{"compound": "ordered Ta₀.₅Nb₀.₅O₂", "space_group": "No. 47", "system": "uniaxially strained by -1.2% along [010]", "method": "DFT (r2SCAN)", "remark": "doubtful", "energy relative to the unstrained cell [meV/atom]": 2.664}
{"compound": "Ir₂CoAl₃", "space_group": "No. 12", "system": "uniaxially strained by +2.4% along [010]", "method": "DFT-PBE", "magnetic moment [μB/atom]": 0.0}
{"compound": "Y2InN3", "space_group": "Immm", "method": "SevenNet-0+D3(BJ) (machine-learned potential)", "formation energy [eV/atom]": -1.2}
{"compound": "SiGe", "space_group": "P21/m", "method": "DFT (r2SCAN)", "electron effective mass [m_e]": 0.26}